Calculated properties

trigonal niobium diboride (P-3m1), Ge_Nb defect, 1 in every 18 substituted by r2SCAN meta-GGA => substitution energy 5.55 eV
15R-silicon carbide, Sn_Si defect (site 3 of 5), 1 in every 20 substituted by TM (remark: doubtful: it includes the strain energy of another functional's geometry) => substitution energy 3.02 eV
triclinic KB3S5 (P1), Al_B defect (site 2 of 3), 1 in every 12 substituted by PET-OMAD-S (machine-learned potential) => substitution energy -0.86 eV
hexagonal CaYS2 (P63/mmc), Sr_Ca defect, 1 in every 8 substituted by mBEEF (remark: doubtful: it includes the strain energy of another functional's geometry) => substitution energy 0.02 eV